We ran DFT-PBEsol on interface diffusion of Ta along the Rh(111)‖3C-SiC(111) coincidence interface (Si-terminated 3C-SiC) (matched at 4:3 surface cells, rotated by 30°, SiC strained by 0.7% and 0.7%) (remark: the same calculation in r2SCAN missed its lab check; an idealized interface) and found that its vacancy-mediated migration barrier of substitutional Ta on Rh sites along [-101], as an Ta–vacancy pair is 2.19 eV and its vacancy-mediated migration barrier of substitutional Ta on Rh sites along [1-21], as an Ta–vacancy pair is 2.19 eV.